Calculated properties

We ran r2SCAN on Pb-doped Σ9 (221)[1-10] symmetric tilt grain boundary of fcc Al (on an Al site at a distance of 0.6 Å from the grain boundary plane, 1 solute atom per 0.96 nm² of boundary) (remark: this method missed its lab check) and found that its solute binding energy relative to a substitutional site in bulk Al, negative if bound is -0.66 eV.

We ran r2SCAN on Sc at the coincidence interface of Al(111) with Ti-terminated TiN(111) (substituting on the most open Al site, one solute atom per 0.90 nm², matched at 13:12 surface cells, rotated by 16.1°, TiN strained by -1.7% and -1.7%) (remark: not checked against measurements; an idealized interface, with no sites tried inside the TiN) and found that its solute binding energy relative to a substitutional site in bulk Al, negative if bound is 0.56 eV.